formula	symmetry	system	functional	remark	result
La2Pd6Zn	P-3m1	neutral lanthanum vacancy defect, 27-atom cell, from the pure elements	PBEsol	-	E_form 5.3 eV
Sr2PdAg	P21/m	(0 1 0) surface, 6.9 Å film	HISS	doubtful: it includes the strain energy of another functional's geometry	E_surf 0.6 J/m^2
MnCo2Se6	C2/m	sheet, 2 layers	LDA	-	electronic density of states near the Fermi level (within about 0.2 eV) 0.435 states/eV per atom; spin polarization around the Fermi energy 5.26 %; maximum local spin moment 2.946 Bohr magnetons
ZnInNO	Pmc21	(0 1 0) surface, 17.4 Å film	TM	-	valence band maximum below the vacuum level 5.4 eV